Computed values

[HSE06@PBE] zinc-blende GaAs (F-43m), (110) surface, 6.1 Å film: calculated electronic band gap = 0.86 eV; vs experiment: bulk GaAs (F-43m): band gap 1.42 eV (298 K, direct)
[DFT (PBE)] Ge1 Sc2 Se1 Te3 (Imm2), (100) surface, 5.8 Å thick: ionization potential = 4.93 eV
[PBE+D3(BJ)] molybdenite (MoS₂) (P6₃/mmc), neutral V_Mo defect, 24-atom simulation cell, +2% equibiaxial strain parallel to (0001) (remark: doubtful: the moment doesn't fit the electron count, so bands are partly filled on this k-mesh): total spin moment m_s of the cell = 1.81 μB, largest local spin magnetic moment μ_spin = 0.258 μB
[DFT (PBEsol)] Ta1 W2 (P-3m1), (10-10) surface, 11.8 Å thick (remark: doubtful: it includes the strain energy of another functional's geometry): surface formation energy = 3.64 J/m²
[DFT (PBEsol)] Ti (Fm-3m), (110) surface, 11.5 Å film: mean nearest-neighbor separation = 2.783 Å, height difference between the highest and lowest nuclei in the film = 9.781 Å, closest atom–atom distance = 2.735 Å
[r²SCAN+rVV10] S1 Se5 Ti2 Zr1 (P3m1), neutral S_Se defect (site 4 of 5), 36-atom supercell, referenced to the pure elements (remark: doubtful: it includes the strain energy of another functional's geometry): formation enthalpy = -0.44 eV
[HSE06@PBE] Ag1 Cl1, (001)-oriented slab, ≈11 Å thick, Ag → Na substitution at the outermost Ag sites: ionization potential = 5.94 eV
[vdW-DF-cx] Al2 Ni1 Ru1 (P4/mmm), (110) surface, 6.4 Å thick: D(E) averaged from about 0.2 eV below to about 0.2 eV above E_F = 0.516 states/eV per atom
[DFT (PBE)] Ba1 Hf2 Se12 Sr1, free-standing 2D crystal (remark: doubtful): D(E) averaged from about 0.4 eV below to about 0.4 eV above E_F = 0.394 states/eV per atom
[PET-OMat-S (machine-learned potential)] Pt2 Si2 Ti1 Zr1 (Pmn2₁) (remark: without LO-TO splitting): highest Γ-point phonon frequency = 404 1/cm
[PET-OMAD-S (machine-learned potential)] Pd2 Si1 (P-62m), (10-10) surface, 5.6 Å thick: surface formation energy = 1.73 J/m²
[DFT (PBE)] Sc2AlAs3 (Immm), (001) surface, 11.5 Å film: surface formation energy = 1.04 J/m²
[AM05] orthorhombic PtGe, (001) surface, 9.1 Å thick: work function = 4.58 eV
[DFT-LDA] Ag4 Bi1 Sb1 Sr1 (R3m), Mg_Ag defect (next to 9 Ag, 1 Bi, 3 Sb and 1 Sr), substitution level 1/16: D(E) averaged from about 0.4 eV below to about 0.4 eV above E_F = 0.190 states/eV per atom
[PET-OMat-S (machine-learned potential)] Hf1 N3 Ti2 (P-3m1), (10-10) surface, 10.6 Å thick: surface formation energy = 2.43 J/m²
[r2SCAN meta-GGA] Zr3TiN4 (P4/mmm): D(E) averaged from about 0.4 eV below to about 0.4 eV above E_F = 0.373 states/eV per atom
[DFT (PBEsol)] SrCaN (P2/m), (110) surface, 6.3 Å film: D(E) averaged from about 0.2 eV below to about 0.2 eV above E_F = 0.422 states/eV per atom
[DFT (PBEsol)] Ag1 In1 S2 (Pna2₁), (010) surface, 4.1 Å thick: CBM depth below vacuum = 3.96 eV
[HSE06+D3(BJ)] HfZrSiGeO8 (I-4): calculated electronic band gap = 6.01 eV
[DFT (PBEsol)] Hf1 S4 Sn1 (Pc): lowest Γ-point phonon frequency excluding acoustic modes (imaginary reported as negative) = 67.91 1/cm
[DFT (PBEsol)] Bi1 Na1, (110)-oriented slab, film thickness ~12 Å, {100}-oriented with respect to the parent cubic axes, Cd in place of the outermost Na (remark: doubtful): D(E) averaged from about 0.2 eV below to about 0.2 eV above E_F = 0.350 states/eV per atom
[DFT (PBE)] Al1 N4 Sc3 (R-3m), Cd_Sc defect (site 1 of 2), with 8.33% cadmium: unit cell dimension a = 3.139 Å, cell length c = 30.65 Å, average distance from the dopant site to its 6 nearest neighbors = 2.355 Å, lattice volume change on a per-atom basis = 1.223 %
[DFT-LDA] Sc3InN4 (Cmmm), neutral N vacancy (next to 1 In and 5 Sc), 32-atom cell (remark: doubtful): total spin moment m_s of the cell = 0.267 μB, largest local spin magnetic moment μ_spin = 0.046 μB
[DFT-LDA] Lu1 S2 Se2 Ta1 (Pm), free-standing 2D crystal, thickness of 2 layers (remark: doubtful): work function = 5.96 eV
[DFT (PBE)] α-Si₃N₄ (P31c), Fe_Si defect (site 1 of 2), substitution level 1/12: total spin moment m_s of the cell = 4 μB, largest local spin magnetic moment μ_spin = 3.081 μB
[DFT (PBE)] CoAgAs2 (P-3m1) (remark: without LO-TO splitting): highest Γ-point phonon frequency = 221 1/cm
[DFT (PBEsol)] D022 TiAl₃, (100) surface, 5.7 Å thick: D(E) averaged from about 0.2 eV below to about 0.2 eV above E_F = 0.883 states/eV per atom
[DFT (PBE)] Au1 Li1 Pb8 Rh2 (P422): D(E) averaged from about 0.4 eV below to about 0.4 eV above E_F = 0.499 states/eV per atom
[DFT (PBEsol)] Au1 La2 Pt1 (Amm2), (010) surface, 5.9 Å thick: mean nearest-neighbor separation = 2.928 Å, height difference between the highest and lowest nuclei in the film = 3.869 Å, closest atom–atom distance = 2.795 Å
[DFT-LDA] Ge2 S5 Sc2 (P-3m1), free-standing 2D crystal, thickness of 2 layers: ionization potential = 6.09 eV
[DFT-LDA] Co2 Ge2 Ni1 (P3m1): K_0 = 206 GPa
[PBE+D3(BJ)] C1 O1 Sn1 Sr1 (P3m1): calculated largest energy gap near the Fermi level = 0.557 eV, calculated E_LUMO − E_HOMO = 0.557 eV